{"formula": "Cu2GaAlO4", "sg": "C2/m", "case": "neutral Cu vacancy, under +2.4% of biaxial strain in the (10-10) plane, 32-atom cell, from the pure elements", "xc": "MACE-MPA-0 (machine-learned potential)", "E_f [eV]": 0.7}
{"formula": "RhIr3O8", "sg": "P2/m, monoclinic", "case": "neutral point defect N_i, periodic cell with 24 atoms", "xc": "r2SCAN meta-GGA", "density of states N(E) averaged over approximately E_F ± 0.4 eV [states/eV per atom]": 0.449}
{"formula": "MnCr2S4", "sg": "Fd-3m, cubic", "case": "neutral point defect S_i, 28-atom supercell, referenced to the pure elements", "xc": "DFT (PBE)", "remark": "doubtful: it includes the strain energy of another functional's geometry", "E_f [eV]": 2.2}
{"formula": "TaSeS", "sg": "P3m1, trigonal", "xc": "PBE+D3(BJ)", "theoretical density [g/cc]": 8.179, "average nearest-neighbour interatomic distance [Å]": 2.510, "Se–neighbour distance averaged over the 3 closest atoms [Å]": 2.594, "S–neighbour distance averaged over the 3 closest atoms [Å]": 2.469}
{"formula": "TaAsP", "sg": "C2/m, monoclinic", "xc": "DFT (PBE)", "V/N [A^3/atom]": 17}
{"formula": "HfTa2Nb4N7", "sg": "C2/m, monoclinic", "xc": "DFT (PBE)", "unit-cell parameter a [Å]": 10.34, "lattice parameter b [Å]": 3.094, "c-axis lattice parameter [Å]": 9.629}
{"formula": "δ-WN", "sg": "P-6m2", "case": "(11-20) surface, 7.1 Å film", "xc": "DFT (PBEsol)", "density of states N(E) averaged over approximately E_F ± 0.2 eV [states/eV per atom]": 0.627}
{"formula": "Bi4Sb2Te4S5", "case": "two-dimensional crystal", "xc": "DFT (PBEsol)", "ionization energy [eV]": 5.4}
{"formula": "HfAl", "sg": "P-6m2", "case": "(11-20) surface, 9.2 Å film", "xc": "DFT (PBE)", "average nearest-neighbour interatomic distance [Å]": 2.852, "distance between the top and bottom atomic planes of the slab [Å]": 7.546, "shortest nearest-neighbor distance [Å]": 2.794}
{"formula": "Mo2GaC MAX phase", "sg": "P63/mmc", "case": "neutral Ga-on-Mo antisite, 32-atom cell, from the pure elements", "xc": "SevenNet-l3i5 (machine-learned potential)", "E_f [eV]": 1.4}
{"formula": "In3Se2S", "sg": "Cm, monoclinic", "case": "two-dimensional crystal, 2 monolayers", "xc": "PBE+D3(BJ)", "conduction band minimum below the vacuum level [eV]": 4.6}
{"formula": "Cd3Ag2Hg10Te15", "sg": "P1, triclinic", "case": "distant dopant pair", "xc": "DFT-LDA", "remark": "doubtful: it includes the strain energy of another functional's geometry", "pair association energy (negative favors association) [eV]": 0.112}